LiSrPd (space group P4/nmm)
functional: r2SCAN meta-GGA
real part of the dielectric function at 633 nm: -3.0
absorptive part ε_2 of the complex permittivity for 633 nm light: 11

Sc₂Ag₈Zn (space group C2/m)
functional: r2SCAN meta-GGA
real part of the dielectric function at 633 nm: -3.3
absorptive part ε_2 of the complex permittivity for 633 nm light: 15

Ca₂Y₂Pd₃ (space group R3̄m)
functional: r2SCAN meta-GGA
real part of the dielectric function at 633 nm: -8.0
absorptive part ε_2 of the complex permittivity for 633 nm light: 13

TbNiBC (space group P4/nmm)
functional: r2SCAN meta-GGA
real part of the dielectric function at 633 nm: 0.90
absorptive part ε_2 of the complex permittivity for 633 nm light: 19